Calculated properties

| compound | space group | system | theory | remark | result |
|---|---|---|---|---|---|
| gaseous SiHF(NsBu2) | - | name: (di-sec-butylamido)fluorohydridosilicon | ωB97M-V//ωB97X-D3(BJ) | not checked against measurements | adiabatic electron affinity 1.55 eV |
| single Co adatom on one pseudomorphic layer of Ir grown on Ru(0001) | - | - | transition-state theory on r²SCAN+rVV10 | not checked against measurements; the added element's arrangement is assumed | rate per path of hopping in the easiest direction (25 °C) 2e+09 s⁻¹; rate per path of hopping in the easiest direction (100 °C) 8.3e+09 s⁻¹; rate per path of hopping in the easiest direction (250 °C) 4.1e+10 s⁻¹; rate per path of hopping in the easiest direction (400 °C) 1e+11 s⁻¹ |
| HI/Mo(110), clean surface | - | intact molecule, surface coverage 0.89 nm^-2 | RPBE | the same calculation in r2SCAN+rVV10 missed its lab check; at best metastable, as a reacted form is lower in r2SCAN+rVV10 | adsorption energy (negative if bound) -0.35 eV |
| gas-phase dissociation Ir(acac)(C4H6) → Ir(acac) + 1,3-C4H6 | - | acac: acetylacetonato, ligand: butadiene | r²SCAN-D4//ωB97X-D3(BJ) | not checked against measurements | bond dissociation energy at 0 K 4.24 eV |
| H$_2$ adsorbate on hydroxylated monoclinic HfO$_2$($\bar{1}$11) with surface densities of 2.3 nm⁻² terminal OH, 2.3 nm⁻² bridging OH and 2.3 nm⁻² H$_2$O | - | intact molecule, surface coverage 0.76 nm^-2 | r²SCAN+rVV10 | - | shortest bond from adsorbate H to surface Hf 2.59 Å; largest change in H-H bond length on adsorption 0.011 Å |
| alpha-aluminium oxide | R$\bar{3}$c | nearest-neighbor $\mathrm{H_{i}}$–$\mathrm{C_{Al}}$ pair, charge -1, spin 1/2, about C1 symmetry, nucleus: O with 1 C at 1.42 Å and 3 Al at 1.93 to 2.02 Å, 1.42 Å from the atom with the most spin | PBEsol on HSE06 geometries | this charge is never the stable one | isotropic ¹⁷O hyperfine coupling a -21.5 MHz; axial ¹⁷O hyperfine coupling b (A∥ = a + 2b) -11.1 MHz; quadrupole coupling eQVzz/h of ¹⁷O -7.35 MHz; net spin on the atom (in its Voronoi cell) 0.063 electrons |
| bare m-ZrO$_2$($\bar{1}$11) surface | - | ordered monolayer of the phosphonic acid C18H39O3P (R-PO(OH)2 → RPO3H* + H*, R = octadecyl, H* on a surface anion), 2.25 molecules per square nanometre, with 1 in the computational cell | BEEF-vdW on rev-vdW-DF2 geometries | not checked against measurements; protons moved, so the layer isn't quite the equation's product | reaction energy per molecule (from the uncoated surface and the gas, negative if favourable) -3.90 eV |
| dicobalt hexacarbonyl tert-butylacetylene adsorbed on bare W(110) | - | intact molecule, surface coverage 0.67 nm^-2 | rev-vdW-DF2 | the same calculation in r2SCAN+rVV10 missed its lab check; partly dissociated, with a bond stretched by over 18% | adsorption energy (negative if bound) -7.79 eV |
| bismuth-doped SnO$_2$ (space group P42/mnm) with 4.17% of the tin substituted (1.1×10²¹ dopant atoms/cm³) | - | regularly spaced neutral dopants, constrained to the pristine r2SCAN cell, no SO coupling | LAK on r²SCAN geometries | not checked against measurements; its carriers are neither clearly free nor bound | computed mean energy of the majority-spin impurity band in the gap (above the valence band edge) 1.43 eV; computed bottom of the majority-spin impurity band in the gap (above the valence band edge) 1.12 eV; computed top of the majority-spin impurity band in the gap (above the valence band edge) 1.51 eV; filling of the majority-spin impurity band in the gap 100 %; share on Bi of the majority-spin impurity band in the gap 31 %; share on Bi's neighbors of the majority-spin impurity band in the gap 49 % |
| interfacial F in the Cu(111)/SiO$_2$(0001) coincidence interface (crystalline SiO$_2$, α-quartz structure, O-terminated) | - | lowest-energy site, one solute atom per 0.66 nm², 4:1 surface unit cell match, twist angle 0°, SiO$_2$ strain 2.8% and 2.8% | r2SCAN meta-GGA | an idealized interface, with no sites tried inside the SiO2 | shortest F-Cu distance from the solute 2.01 Å; shortest F-O distance from the solute 2.65 Å; Bader charge of the F solute -0.74 e; Voronoi volume of the F solute 12.6 Å³ |
| gaseous B(allyl)Me | - | name: (allyl)(methyl)boron | ωB97M-V//ωB97X-D3(BJ) | not checked against measurements | adiabatic electron affinity 1.12 eV |
| wurtzite zinc(II) oxide | - | oxygen monovacancy (V_O), charge state +2, free-carrier scattering neglected, defect concentration 1 × 10²⁰ cm⁻³, directionally averaged | r²SCAN + T-matrix and Boltzmann transport | this method missed its lab check on dopants that give free carriers; the defect's scattering is probably a little low; a lower structure may have been missed; this charge state may not be the stable one | reduction of the lattice thermal conductivity at 300 K 43 %; added thermal resistivity at 300 K 16 m K/kW |
| InGaZnO4 | P2/m | F on O's site next to Li on Zn's site, Ga and Zn ordered in rows, charge +1, spin 1/2, on the O site with 3 In and 1 Zn at a mean 2.12 Å, about Cs symmetry, nucleus: Ga with 5 O at 1.85 to 2.09 Å, 1.97 Å from the atom with the most spin, mean of 2 alike | r²SCAN on HSE06 geometries | the isotropic part lacks core polarization; in a test radical the isotropic part was over 25% off the all-electron value | isotropic ⁶⁹Ga hyperfine coupling a -61.5 MHz; axial ⁶⁹Ga hyperfine coupling b (A∥ = a + 2b) -1.18 MHz |
| CH$_3$C* dissociation to CH$_2$C* + H* on the TiN(100) surface exposing both N and Ti | - | - | optB88-vdW//rev-vdW-DF2 | not checked against measurements | reaction energy (each species adsorbed separately) 0.48 eV |
| amorphous SiO$_2$ dried to 1.4 free OH per nm², with strained Si atoms exposed | - | reaction HfCl4 → HfCl3* + Cl* (opening one of the surface's Si-O bonds), lateral cell area: 1.45 nm² | optB88-vdW//r²SCAN+rVV10 | not checked against measurements; one patch of a glass that a learned potential made; the slab has a lower form | reaction energy (from the separated reactants to the adsorbed products) -2.88 eV |
| pristine Si(001)(2×1) | - | band of the rock of SiH3 bonded to C (mixed with the motion of the slab's own bonds; skeletal bend at C bonded to four Si; the lower in wavenumber of 2 such; one mode per cell) at the reacting site after the step SiH4(g) → SiH3* + H* (at the two atoms of one dimer (bare Si and bare C)), lateral cell size 2.4 nm² | r²SCAN+rVV10 | not checked against measurements; this method's intensities are noisy on Si and Ge, and weak ones by twofold or more; the structure has an imaginary mode, so may not be a minimum; the product may have lower forms | infrared intensity (per cell, field normal to the surface) 0.1 km/mol |
| slab model of the antipolar orthorhombic Pbca Hf$_{0.5}$Zr$_{0.5}$O$_2$ (100) surface (free-standing, 6 cation layers) | - | indexing cell: 10.0 × 5.2 × 5.1 Å, cation order: alternating Hf/Zr planes, H$_2$O coverage: 3 per 27 Å² cell on each face | one-shot HSE06 on r²SCAN+rVV10 orbitals and geometries | not checked against measurements; some molecules are loosely bound and turn easily; sensitive to the arrangement of H; the k-mesh can miss a band edge | electron affinity (from the bulk band edge, face with the higher vacuum level) 2.92 eV; electron affinity (from the bulk band edge, face with the lower vacuum level) 1.54 eV |
| gaseous RhF5⁺ | - | quartet, cation of: rhodium pentafluoride | ωB97X-D3(BJ) | - | zero-point energy 0.330 eV; lowest harmonic wavenumber 129 cm-1; highest harmonic wavenumber 766 cm-1 |
| B-tantalum(V) oxide | - | $\mathrm{C_{Ta}}$ defect | HSE06 hybrid DFT | the host's gap is unsure; not checked against measurements | transition level above valence band (+3/+2) 1.13 eV; transition level below conduction band (+3/+2) 3.63 eV |
| the gas-phase ligand exchange TiF4 + Al(C2H5)3 → Ti(C2H5)F3 + Al(C2H5)2F | - | - | ωB97X-D3(BJ) | - | Ti-C distance (new bond in the first product) 2.03 Å; Ti-C Mayer bond order (new bond in the first product) 1.10; Hirshfeld charge on the Ti in the first product 0.71 e; Al-F distance (new bond in the second product) 1.67 Å; Al-F Mayer bond order (new bond in the second product) 1.06; Hirshfeld charge on the Al in the second product 0.63 e |
| amorphous In-Ga-Zn oxide (In:Ga:Zn = 5:1:6) | - | O atom (bonded to 3 In and 1 Ga at 1.88 to 2.26 Å), defect-free, quenched sample 4 | HSE06 on r²SCAN geometries | such values missed their lab check; a learned potential made the glass | quadrupole coupling C_Q of ¹⁷O -1.97 MHz |
| (100)-oriented Si$_{0.5}$Ge$_{0.5}$ with a bare surface (tilted dimers, p(2×2) superstructure) | - | intact adsorbed MeOH, areal coverage of 0.82 per square nanometer | r²SCAN on r²SCAN+rVV10 geometries | one random arrangement of the alloy | shift of the vacuum level by the adsorbate (relative to the adsorbate-free surface) -0.61 eV |
| bilayer of PtSSe (S-Pt-Se from the bottom) on H-MoTe2 in AbA CbA stacking | - | stacking written from the bottom layer up, anion sites capitalized, lattice mismatch fully accommodated by strain | rev-vdW-DF2 | not checked against measurements; sensitive to the choice of valence shells | energy relative to AbA BaC stacking -0.63 meV per unit cell; interlayer spacing between the facing atomic planes 2.966 Å |
| beta-trisilicon tetranitride | P6$_3$/m | $\mathrm{P_{N}}$ defect, N site, CN = 3 (Si), d$_{avg}$ = 1.73 Å, M = 0 μB (q = +2), 1 μB (q = +1) | HSE06 hybrid DFT | one charge is never the lowest (negative U); such energies were too low in their lab check | vertical emission energy if radiative (electron capture at charge +2) 2.09 eV; vertical photoionization energy (hole release from charge +2) 3.67 eV |